Computed values

At the mBEEF level, Pd₄Mg₃Al (space group P4/mmm) (P4/mmm order with 33% unlike pairs) (remark: doubtful) shows an energy relative to the Im-3m order of -8.850 meV/atom.